Simulation summary

We ran PBEsol on HSE06 geometries on the Ge–B complex (Ge_Al–B_Al) in wurtzite AlN (charge 0, spin 1/2, about C1 symmetry, nucleus: Al with 4 N at 1.85 to 1.90 Å, 3.24 Å from the atom with the most spin) (remark: this charge is never the stable one; the isotropic part lacks core polarization) and found that its isotropic hyperfine parameter a for ²⁷Al is 43.2 MHz and its ²⁷Al anisotropic hyperfine constant b (A∥ = a + 2b) is 2.61 MHz.